- Li$_{4}$OCl$_{2}$ (space group I4/mmm): r2SCAN ρ$_{calc}$ 2.062 g/cm^3, mean nearest-neighbour (NN) spacing 2.077 Å, a-axis length 3.806 Å, c lattice constant 12.75 Å, ⟨d⟩ from the Cl site to its 9 NNs 2.689 Å
- MgAu2ZnIn (space group P3m1): r2SCAN ρ$_{calc}$ 10.21 g/cm^3, mean nearest-neighbour (NN) spacing 2.679 Å, a-axis length 4.547 Å, c lattice constant 5.437 Å, ⟨d⟩ from the In site to its 11 NNs 3.024 Å